rhombohedral HfSHBr (R3m), atomically thin sheet, 1-layer slab | HSE06+D3 | electron effective mass m* 1.87 m₀
TiTa (P4/nmm) | SG4 | ΔHf 0.07 eV per atom
β-MoSi2 (P6222), Na substituting for Si, 1 in 18 | DFT-HSE06 | computed electronic gap between occupied and empty levels 0.000 eV
orthorhombic AgAlS₂(010) surface (Pna2₁), thickness t = 3.9 Å | DFT-PBEsol | valence band maximum below the vacuum level 6.30 eV
tetragonal PtCu₃ (I4/mmm), palladium dopant on a copper site (PdCu) (site 2 of 2), 1 of 24 replaced | DFT-HSE06 | substitution energy E_sub 0.09 eV
tetragonal TiRhAl₅ (P4/mmm), neutral rhodium vacancy defect (VRh), calculated in a cell of 28 atoms | DFT (LDA) | D(E) averaged from about 0.4 eV below to about 0.4 eV above EF 0.449 states/eV per atom
CaMgSb₂, (100) slab, film thickness ca. 9 Å, Miller indices {100} referred to the underlying tetragonal lattice | HISS | computed direct band gap 0.579 eV
tetragonal AuAg₂In(100) surface (I4̄m2), thickness t = 6.3 Å | PET-OMat-S (machine-learned potential) | surface formation energy 0.71 J/m^2